Calculated properties

formula & symmetry & method & result & experimental value \\
\hline
hexagonal RaNiO3 (radium nickel oxide) & P63/mmc, No. 194 & r²SCAN & density 8.38 g/cm³; energy above competing phases 179 meV/atom; cohesive energy 4.65 eV/atom & - \\
Sc4MgRu3 & Im-3m & r²SCAN & density 6.08 g/cm³; energy above competing phases 104 meV/atom; cohesive energy 4.99 eV/atom; states at Fermi level 0.73 per eV per atom & - \\
trigonal LiAlSi7As2 & P3m1, No. 156 & r²SCAN & density 2.75 g/cm³; energy above competing phases 51 meV/atom; cohesive energy 4.15 eV/atom & - \\
orthorhombic SrCuO2 & - & r2SCAN+U & density 5.33 g/cm³; energy above competing phases -8 meV/atom & density = 5.32 g/cm³ (single crystal, X-ray density) \\
monoclinic Y2AlTeSeBr5 & C2, No. 5 & r²SCAN & density 3.83 g/cm³; energy above competing phases 31 meV/atom; cohesive energy 4.10 eV/atom & - \\
Nd2BiO & P4/nmm & r²SCAN & density 8.53 g/cm³; energy above competing phases 17 meV/atom; states at Fermi level 0.41 per eV per atom & - \\
orthorhombic PrTiN2 (praseodymium titanium nitride) & Pmmn, No. 59 & r²SCAN & density 6.57 g/cm³; energy above competing phases 46 meV/atom; states at Fermi level 0.37 per eV per atom & - \\
cubic Li16O7 (lithium oxide) & Fm-3m, No. 225 & r²SCAN & density 1.87 g/cm³; energy above competing phases 56 meV/atom; cohesive energy 3.72 eV/atom & - \\
BPH6 & Pmn21 & r2SCAN+rVV10 & density 0.97 g/cm³; energy above competing phases 45 meV/atom; cohesive energy 3.07 eV/atom & - \\
cubic Sr2TiTaO6 (strontium titanium tantalum oxide) & Fm-3m, No. 225 & r2SCAN+rVV10 & density 6.67 g/cm³; energy above competing phases 0 meV/atom; cohesive energy 6.83 eV/atom; states at Fermi level 0.22 per eV per atom & - \\
In3SnO6 & Ibca & r²SCAN & density 6.93 g/cm³; energy above competing phases 87 meV/atom; cohesive energy 4.47 eV/atom; states at Fermi level 0.09 per eV per atom & - \\
monoclinic Se2S & C2/m, No. 12 & r2SCAN+rVV10 & density 4.41 g/cm³; energy above competing phases 227 meV/atom; cohesive energy 2.60 eV/atom & - \\
fluorite-type CoSi2 & - & r²SCAN & density 5.10 g/cm³; energy above competing phases -81 meV/atom; cohesive energy 5.08 eV/atom; states at Fermi level 0.32 per eV per atom & density = 4.9 g/cm³ (300 K), cohesive energy = 341.1 kcal/mol, or 4.931 eV per atom (latent heat of sublimation) \\
monoclinic AgPtRhO4 (silver platinum rhodium oxide) & P2/m, No. 10 & r²SCAN & density 7.64 g/cm³; energy above competing phases 66 meV/atom; cohesive energy 4.24 eV/atom & - \\
tetragonal YScPd4SnGe & P4/mmm, No. 123 & r²SCAN & density 8.84 g/cm³; energy above competing phases 80 meV/atom; cohesive energy 4.79 eV/atom; states at Fermi level 0.43 per eV per atom & - \\
tetragonal Zr2Ni2InBi intermetallic & I-42d, No. 122 & r2SCAN+rVV10 & density 8.89 g/cm³; energy above competing phases -74 meV/atom; cohesive energy 5.06 eV/atom & - \\